First-principles data

HSE06 hybrid DFT run on rhombohedral Li3NbS3Se in R3m, no. 160 finished: calculated band-gap energy = 3.7 eV
PET-OMat-S (machine-learned potential) run on trigonal In2Al4Sb3As3 in P3m1, no. 156 finished: formation energy per atom = -0.2 eV atom⁻¹
r2SCAN meta-GGA run on TaVAl6 in Amm2 finished: DOS within ~0.4 eV of EF = 0.197 states/eV per atom, relative energy vs. P4/mmm ordering = 1.792 meV per atom
r2SCAN meta-GGA run on monoclinic InCuO in P21/m, no. 11 finished: cell parameter a = 6.226 Å, lattice constant b = 5.662 Å, c = 6.389 Å, calculated density = 6.285 g cm⁻³, mean NN distance = 2.001 Å, conventional unit cell angle β = 114.2 degrees
HSE06 hybrid DFT run on tetragonal GeSc2Te4 in I-4m2, no. 119 finished: electron effective mass m* = 0.40 m_0
DFT (PBEsol) run on orthorhombic TbOF in Cmme, no. 67 finished: maximum atom-resolved spin moment = 5.819 Bohr magnetons
r2SCAN meta-GGA run on orthorhombic Ba2PtPdSn4 in Amm2, no. 38 finished: cell parameter a = 7.745 Å, lattice constant b = 4.446 Å, c = 12.85 Å, calculated density = 7.886 g cm⁻³, mean NN distance = 2.956 Å
r2SCAN meta-GGA run on orthorhombic Fe3CoPt2Ni2 in Pmmm, no. 47 finished: DOS within ~0.2 eV of EF = 0.528 states/eV per atom, spin polarization near the Fermi level = -43.97 %, maximum atom-resolved spin moment = 3.104 Bohr magnetons